According to optB88-vdW//rev-vdW-DF2, Al(C2H5)3 adsorbed on Al-terminated RuAl(100) (remark: the same calculation in rev-vdW-DF2 missed its lab check on binding energies) has a harmonic free energy of adsorption at 10 Pa (200 °C) of -0.18 eV, a harmonic free energy of adsorption at 10 Pa (300 °C) of 0.13 eV and a harmonic free energy of adsorption at 10 Pa (400 °C) of 0.44 eV.

At the LDA level, the perovskite compound SrTiO3 ((111) film biaxially strained by +2%, P1 structure, pseudo-cubic cell with a ≤ b ≤ c) (remark: not checked against measurements; functionals give different space groups; omits the quantum motion that keeps real SrTiO3 non-polar) shows a mean polar displacement of Ti along a of 0.064 Å, a mean polar displacement of Ti along b of 0.046 Å and a mean polar displacement of Ti along c of 0.056 Å.

At the PBEsol ΔSCF on r2SCAN+rVV10 geometries level, a surface Rh atom (bonded to 9 Rh, and to N of the adsorbate; 0.2 Å above the adsorbate-free surface's top heavy atom) beside intact adsorbed NF3 on bare Rh(111) (coverage 1.01 per nm²) (remark: its lab check passed, but had no case like this; at best metastable, as a reacted form is lower) shows a core-level Rh 3d5/2 binding energy (from the Fermi level, calibrated to one measured line) of 307.25 eV and a core-level Rh 3d5/2 binding-energy shift (relative to the substrate's own line) of 0.03 eV.

According to HISS, a Si dangling bond (backed by two O and one Si) near the interface of SiO2 on Si(110) (1.4 Å into the amorphous SiO2 from interface 1, total charge 0, reaction: Si-H → bare Si + H on a nearby anion) (remark: one path at one site in one model; the same calculation in HSE06 missed its lab check) has a forward barrier of 3.75 eV, a reverse barrier of 1.00 eV and a reaction energy (final less initial state) of 2.74 eV.

At the scalar-relativistic MP2 level, the isolated neutral Zn–Ta diatomic system (energy: CM frame, scattering: classical, potential: repulsive part, state: lowest found) (remark: not checked against measurements) shows a momentum-transfer cross section (at 100 eV) of 4.30 Å² and a momentum-transfer cross section (at 300 eV) of 2.76 Å².

According to HSE06, one N atom replacing one O atom in a-InGaZnO4 (3-fold O site, pre-defect distances 1.89/1.89 Å to Ga and 2.20 Å to In) (remark: a learned potential made the glass; not checked against measurements, and a related check on crystals missed; one site in one model) has a reaction energy of filling the O vacancy (negative if favourable) (from ½N2, charge 0 when empty and -1 when filled, Fermi level at the conduction band minimum) of 0.00 eV and a reaction energy of filling the O vacancy (negative if favourable) (from ½N2, charge +2 when empty and -1 when filled, Fermi level at the conduction band minimum) of 0.81 eV.

According to r2SCAN+rVV10, layered hexagonal (held flat) AlN with Sc on 8.33% of the cation sites (clamped to the wurtzite phase's (0001) plane at -1% biaxial strain, one quasi-random Al44Sc4N48 cell) (remark: not checked against measurements) has a lattice constant a of 3.110 Å and a lattice constant c of 4.470 Å.

At the B2GP-PLYP-D3(BJ)//ωB97X-D3(BJ) level, the gas-phase dissociative electron attachment e⁻ + BMe2(OAc) → BMe(OAc) + CH3⁻ (remark: not checked against measurements) shows a thermochemical threshold energy at 0 K of 3.47 eV.

At the PBE0-D3(BJ) level, the gas-phase reaction SbMe2(NiPr2) → SbMe2 + NiPr2 (remark: not checked against measurements) shows a bond dissociation enthalpy at 298 K of 204.8 kJ/mol and a reaction entropy at 298 K and 1 bar of 194 J/(mol K).

At the r2SCAN-D4//ωB97X-D3(BJ) level, the gas-phase dissociation OtBu → Me2CO + CH3 (parent molecule: tert-butoxyl radical) (remark: not checked against measurements) shows a bond dissociation energy at 0 K of 0.06 eV.

At the a collision-limit estimate on ωB97M-V//PBE0-D3(BJ) level, the gas-phase reaction GaMe(NH2)2 → Ga(NH2)2 + Me (remark: not checked against measurements; a structure keeps a stray imaginary mode) shows a log10 of an upper bound on the high-pressure rate constant in s⁻¹ (200 °C) of -19.2, a log10 of an upper bound on the high-pressure rate constant in s⁻¹ (300 °C) of -12.8 and a log10 of an upper bound on the high-pressure rate constant in s⁻¹ (400 °C) of -8.3.

According to HSE06+D3(BJ)//r2SCAN+rVV10, a 6-atom Al cluster on bare monoclinic HfO2(-111) (unreacted with the surface) (remark: the same calculation in r2SCAN+rVV10 missed its lab check; the flat form isn't level) has an energy of the heaped or upright form less the flat-lying form of -0.31 eV.

At the r2SCAN+rVV10 level, a 4-atom Sb cluster on bare GaN(10-10) (lowest flat-lying form) shows a shortest Sb-Sb distance within the cluster of 2.93 Å, a shortest distance to a surface N atom of 2.16 Å, a net Bader charge on the cluster of 1.18 e, a net Hirshfeld spin moment on the cluster of 0.0 μB and an adhesion energy against the free cluster frozen in this shape (positive if bound) of 8.99 eV.

According to LC-ωPBE-D3(BJ)/SMD//B3LYP-D4, the aqueous cleavage of the Si-Cl bond of Si(OSiH3)3-Cl (a cluster model of SiO2 with leftover Cl) by acid hydrolysis with H3O⁺ (3 further explicit waters, etchant at 1 mol/L, associative path) (remark: this method missed its lab check; probably too high, as the hydronium must stay beside the bond) has a Gibbs energy of the reactant complex relative to the separated reactants (25 °C) of 43.4 kJ/mol, a Gibbs energy of the first transition state relative to the separated reactants (Si-O forms, 25 °C) of 82.5 kJ/mol, a Gibbs energy of the intermediate relative to the separated reactants (adduct, 25 °C) of 77.3 kJ/mol, a Gibbs energy of the second transition state relative to the separated reactants (Si-Cl breaks and H transfer, 25 °C) of 82.7 kJ/mol and a Gibbs energy of the product complex relative to the separated reactants (25 °C) of 49.2 kJ/mol.

According to HSE06, the point defect Zn_Si in zinc-blende SiGe (F-43m, no. 216) (ordered alloy, lowest-energy configuration for each charge state) (remark: not checked against measurements) has a transition level above valence band (0/-1) of 0.14 eV, a pressure coefficient of the transition level's height above the valence band (0/-1) of -3 meV/GPa and a pressure coefficient of the transition level's depth below the conduction band (0/-1) of -15 meV/GPa.

According to r2SCAN+rVV10, rutile TiO2 with 1 Ti replaced by Al and 1 interstitial hydrogen in a supercell of 8 formula units (lowest-energy configuration found, (101) film coherently strained to RuO2, space group P1) (remark: not checked against measurements; for one orientation of the dopants) has a mean bond length of Al of 1.909 Å, a shortest bond of Al of 1.891 Å, an effective coordination number of Al of 6, a largest displacement of Al from its ideal site of 0.02 Å, a mean bond length of Ti of 1.941 Å and a shortest bond of Ti of 1.834 Å.

At the ωB97M-V/SMD//B3LYP-D4 level, the aqueous oxidation of the Si-Si bond of SiH2-SiH2 in the ring SiH2(SiH2)4 (a cluster model of amorphous silicon) by HO2⁻ (explicit solvation by 3 extra waters, 1 molar etchant, oxidation in more than one elementary step) (remark: this method missed its lab check) shows a gas-phase electronic part of the Gibbs energy barrier at 25 °C of -77.6 kJ/mol, a continuum solvation part of the Gibbs energy barrier at 25 °C of 76.3 kJ/mol, a zero-point part of the Gibbs energy barrier at 25 °C of 2.9 kJ/mol, a thermal enthalpy part of the Gibbs energy barrier at 25 °C of 2.6 kJ/mol and an entropic (-TΔS) part of the Gibbs energy barrier at 25 °C of 47.7 kJ/mol.

At the transition-state theory on r2SCAN+rVV10 level, the reaction O-H* + Ru(EtCp)2 → O-Ru(EtCp)* + EtCpH (Ru(EtCp)2 = bis(ethylcyclopentadienyl)ruthenium) at a full inhibitor layer of butyl(dimethylamino)dimethylsilane (bound by SiMe2(nBu)(NMe2) + H* → SiC6H15* + C2H7N; 2.1 per nm²) on OH-terminated amorphous SiO2 (4.1 OH nm⁻²) (1.45 nm² supercell, gas pressure 10 Pa) (remark: not checked against measurements; an unconfirmed saddle; one patch of a glass that a learned potential made; the slab has a lower form; with estimated vibrations) shows a Arrhenius activation energy of the reaction from the adsorbed state (250 °C) of 2.57 eV, a log10 of the prefactor of the reaction from the adsorbed state in s⁻¹ (250 °C) of 11.1, a log10 of the rate constant of the reaction from the adsorbed state in s⁻¹ (250 °C) of -13.7, a log10 of the reverse rate constant in s⁻¹ (250 °C) of 8.7 and a log10 of the reaction probability per collision (250 °C) of -26.0.

According to RPBE//rev-vdW-DF2, the reaction Mo(N(CH3)2)4(g) + 2 SiH3CH3(g) → MoSi2(s) + 2 HN(CH3)2(g) + 2 CH3NCH2(g) + 2 H2(g) + 2 CH4(g) (remark: this method missed its lab check, putting depositions too far uphill) has an electronic reaction energy of -1.96 eV, a reaction free energy with each gas at 1 bar (200 °C) of -5.15 eV, a reaction free energy with each gas at 1 bar (300 °C) of -5.79 eV and a reaction free energy with each gas at 1 bar (400 °C) of -6.42 eV.

At the HSE06 (partly with r2SCAN force constants) + T-matrix and Boltzmann transport level, Ru on Ga's site in zinc-blende GaAs (F-43m) (charge +1, no free-carrier scattering) (remark: the same calculation in r2SCAN missed its lab check on dopants that give free carriers; the defect's scattering is probably a little low; from a small supercell, whose images affect the defect strongly) shows a lattice thermal conductivity at 300 K (1e17 defects/cm³) of 46.2 W/(m K), a lattice thermal conductivity at 300 K (1e18 defects/cm³) of 46.1 W/(m K), a lattice thermal conductivity at 300 K (1e19 defects/cm³) of 45.1 W/(m K), a lattice thermal conductivity at 300 K (1e20 defects/cm³) of 38.2 W/(m K) and a lattice thermal conductivity at 300 K (1e21 defects/cm³) of 21.5 W/(m K).

At the RPBE//rev-vdW-DF2 level, Al(CH3CH(CH2)CH3)(Me-amd)(ads) → Al(CH3CH(CH2)CH3)(ads) + Me-amd(ads) on RhAl(110) (Al/Rh termination) (Me-amd: N,N'-dimethylacetamidinate) (remark: DFT didn't follow the whole path) shows an activation barrier from the adsorbed reactant of 0.52 eV.

According to PBEsol on rescaled r2SCAN geometries, an isolated 0.69 nm thick (111) slab of Al (Fm-3m, no. 225) (3 atomic planes, ordered array of 7.3 H adatoms per nm² on the upper surface, at 300 K, current flow in the [1-21] direction) (remark: not checked against measurements) has a ballistic conductance per width (Fermi level shifted by -0.2 eV) of 7.53 G₀/nm, a ballistic conductance per width (Fermi level shifted by -0.1 eV) of 8.25 G₀/nm, a ballistic conductance per width (Fermi level shifted by +0.1 eV) of 7.84 G₀/nm and a ballistic conductance per width (Fermi level shifted by +0.2 eV) of 8.40 G₀/nm.

At the r2SCAN-D4//ωB97X-D3(BJ) level, the gas-phase dissociative ionization e⁻ + GaCl2(OSiH3) → GaCl(OSiH3)⁺ + Cl + 2 e⁻ (remark: not checked against measurements) shows a thermochemical threshold energy at 0 K of 12.10 eV.

At the rev-vdW-DF2 level, the Ta(HBr)(NH2)Br3 adsorbate on an ε-TaN(10-11) slab with N termination shows a net Bader charge on the adsorbate of -0.74 e, a work function change on adsorption (one adsorbate per 1.12 nm²) of -0.23 eV and a highest harmonic wavenumber of the adsorbate of 3398 cm-1.